{"formula": "L12 CrPt3", "sg": "Pm-3m", "case": "(311) surface, 4.7 Å film", "xc": "HSE06", "density of electronic states g(E) within roughly 0.2 eV on either side of the Fermi level [states/eV per atom]": 0.504, "spin polarisation of the electronic states near the Fermi level [%]": 23.29}
{"formula": "LaIrRhSb₂", "sg": "P4/nmm", "xc": "PBEsol", "density of electronic states g(E) within roughly 0.2 eV on either side of the Fermi level [states/eV per atom]": 0.756}
{"formula": "(010) PtAu₅ surface", "sg": "Cmmm", "case": "17.9 Å film", "xc": "HSE06", "remark": "doubtful: the k-mesh, or the interpolation on it, may be too coarse", "density of electronic states g(E) within roughly 0.2 eV on either side of the Fermi level [states/eV per atom]": 0.225}
{"formula": "(11-20) Zr₂Ni₄ZnAl surface", "sg": "P-3m1", "case": "10.1 Å film", "xc": "HSE06", "density of electronic states g(E) within roughly 0.2 eV on either side of the Fermi level [states/eV per atom]": 0.497}
{"formula": "LaRh2", "sg": "P63/mmc", "case": "(10-10) surface, 4.6 Å film", "xc": "rev-vdW-DF2", "density of electronic states g(E) within roughly 0.2 eV on either side of the Fermi level [states/eV per atom]": 1.391}
{"formula": "Pd3Au3Cu2", "sg": "Immm", "case": "(100) surface, 5.9 Å film", "xc": "r2SCAN+SOC", "density of electronic states g(E) within roughly 0.2 eV on either side of the Fermi level [states/eV per atom]": 0.571}
{"formula": "NiTeS", "sg": "P3m1", "case": "free-standing 2D crystal, 1 layer", "xc": "r2SCAN+D3(BJ)", "density of electronic states g(E) within roughly 0.2 eV on either side of the Fermi level [states/eV per atom]": 0.504}
{"formula": "(11-20) SrAuAs surface", "sg": "P-6m2", "case": "11.0 Å film", "xc": "PBEsol", "density of electronic states g(E) within roughly 0.2 eV on either side of the Fermi level [states/eV per atom]": 0.215}
{"formula": "(110) HfTiMoNi surface", "sg": "P4mm", "case": "11.2 Å film", "xc": "PBEsol", "density of electronic states g(E) within roughly 0.2 eV on either side of the Fermi level [states/eV per atom]": 1.140}
{"formula": "PtNi2Al3", "sg": "P-3m1", "case": "(10-10) surface, 10.8 Å film", "xc": "r2SCAN", "density of electronic states g(E) within roughly 0.2 eV on either side of the Fermi level [states/eV per atom]": 0.475}
{"formula": "(100) Ca₂In₃ surface", "sg": "Fdd2", "case": "10.8 Å film", "xc": "r2SCAN+rVV10+SOC", "density of electronic states g(E) within roughly 0.2 eV on either side of the Fermi level [states/eV per atom]": 0.597}
{"formula": "TiMoSe₄", "sg": "Cm", "xc": "r2SCAN+D3(BJ)-ATM", "density of electronic states g(E) within roughly 0.2 eV on either side of the Fermi level [states/eV per atom]": 0.560}
{"formula": "(11-20) PtCoGe surface", "sg": "P3m1", "case": "8.1 Å film", "xc": "BEEF-vdW", "density of electronic states g(E) within roughly 0.2 eV on either side of the Fermi level [states/eV per atom]": 0.853, "spin polarisation of the electronic states near the Fermi level [%]": -43.67, "max. atomic spin moment ms [μB]": 1.583}
{"formula": "LaIr₂In₂", "sg": "I4/mmm", "xc": "BEEF-vdW", "density of electronic states g(E) within roughly 0.2 eV on either side of the Fermi level [states/eV per atom]": 0.773}
{"formula": "(101) Hf₂Ti₄In₂C surface", "sg": "I4/mmm", "case": "19.6 Å film", "xc": "r2SCAN+SOC", "density of electronic states g(E) within roughly 0.2 eV on either side of the Fermi level [states/eV per atom]": 0.912}
{"formula": "(100) BaPt₂Zn₄ surface", "sg": "P4₂/mnm", "case": "11.8 Å film", "xc": "LDA", "density of electronic states g(E) within roughly 0.2 eV on either side of the Fermi level [states/eV per atom]": 0.342}
{"formula": "(100) WMo₃C₄ surface", "sg": "Pmn2₁", "case": "7.2 Å film", "xc": "r2SCAN+SOC", "remark": "doubtful: the k-mesh, or the interpolation on it, may be too coarse", "density of electronic states g(E) within roughly 0.2 eV on either side of the Fermi level [states/eV per atom]": 0.364}
{"formula": "Hf₂TiSe₂Te₄", "sg": "C2/m", "case": "free-standing 2D crystal, 2 layers", "xc": "rVV10", "density of electronic states g(E) within roughly 0.2 eV on either side of the Fermi level [states/eV per atom]": 0.289}
{"formula": "ScCoC₂", "case": "(100) thin film, about 12 Å thick, with Ir for the outermost Co", "xc": "r2SCAN", "density of electronic states g(E) within roughly 0.2 eV on either side of the Fermi level [states/eV per atom]": 0.273}
{"formula": "Ir₄Co", "case": "(0001) thin film, about 11 Å thick ({111} on the underlying cubic axes), with Pt for the outermost Ir", "xc": "HSE06", "density of electronic states g(E) within roughly 0.2 eV on either side of the Fermi level [states/eV per atom]": 0.628, "spin polarisation of the electronic states near the Fermi level [%]": 41.07, "max. atomic spin moment ms [μB]": 2.034}
{"formula": "(110) HfZrAuAg surface", "sg": "P4mm", "case": "12.2 Å film", "xc": "PBEsol", "density of electronic states g(E) within roughly 0.2 eV on either side of the Fermi level [states/eV per atom]": 0.662}
{"formula": "(001) Zr₂ZnN surface", "sg": "Cmcm", "case": "8.8 Å film", "xc": "HSE06", "density of electronic states g(E) within roughly 0.2 eV on either side of the Fermi level [states/eV per atom]": 0.446}
{"formula": "(11-20) Y₂BiTe surface", "sg": "R-3m", "case": "10.9 Å film", "xc": "PBEsol", "density of electronic states g(E) within roughly 0.2 eV on either side of the Fermi level [states/eV per atom]": 0.517}
{"formula": "TaPdNiTe₃", "sg": "P2₁/m", "case": "free-standing 2D crystal, 2 layers", "xc": "LDA (VWN)", "density of electronic states g(E) within roughly 0.2 eV on either side of the Fermi level [states/eV per atom]": 0.397}
{"formula": "La2SbO2", "sg": "I4/mmm", "case": "(101) surface, 3.8 Å film", "xc": "r2SCAN+SOC", "remark": "doubtful: the cells may differ in a second way, such as a distortion that only some of them made, so their differences needn't come from the stated change", "density of electronic states g(E) within roughly 0.2 eV on either side of the Fermi level [states/eV per atom]": 0.453}
{"formula": "CaRuRhC₂", "sg": "I-4m2", "xc": "r2SCAN", "density of electronic states g(E) within roughly 0.2 eV on either side of the Fermi level [states/eV per atom]": 0.329}
{"formula": "(010) Ni₃AgSn₂Bi surface", "sg": "Cm", "case": "4.2 Å film", "xc": "r2SCAN", "density of electronic states g(E) within roughly 0.2 eV on either side of the Fermi level [states/eV per atom]": 0.808}
{"formula": "Pd8Zn3P2", "sg": "Cmmm", "case": "(110) surface, 13.0 Å film", "xc": "r2SCAN", "density of electronic states g(E) within roughly 0.2 eV on either side of the Fermi level [states/eV per atom]": 0.286}
{"formula": "Cr₃Co", "case": "(001) thin film, about 8 Å thick ({110} on the underlying cubic axes)", "xc": "PBEsol", "remark": "doubtful", "density of electronic states g(E) within roughly 0.2 eV on either side of the Fermi level [states/eV per atom]": 1.260, "spin polarisation of the electronic states near the Fermi level [%]": 30.91, "max. atomic spin moment ms [μB]": 1.323}
{"formula": "(001) Hf₂CoNi₆ surface", "sg": "C2/m", "case": "17.8 Å film", "xc": "r2SCAN", "density of electronic states g(E) within roughly 0.2 eV on either side of the Fermi level [states/eV per atom]": 0.897, "spin polarisation of the electronic states near the Fermi level [%]": -32.69, "max. atomic spin moment ms [μB]": 1.512}
{"formula": "Mg2HfPt3", "sg": "P-3m1", "case": "(10-10) surface, 7.9 Å film", "xc": "PBEsol", "density of electronic states g(E) within roughly 0.2 eV on either side of the Fermi level [states/eV per atom]": 0.485}
{"formula": "(11-20) CoPt₃Ni₃ surface", "sg": "R3m", "case": "5.3 Å film", "xc": "r2SCAN", "density of electronic states g(E) within roughly 0.2 eV on either side of the Fermi level [states/eV per atom]": 0.836, "spin polarisation of the electronic states near the Fermi level [%]": -50.12, "max. atomic spin moment ms [μB]": 2.167}